First-principles data

compound & space group & method & shortest distance from Ti to another atom [Å] \\
\hline
Sr$_{4}$MgTi$_{3}$O$_{10}$ & Cm & PBEsol & 1.812 \\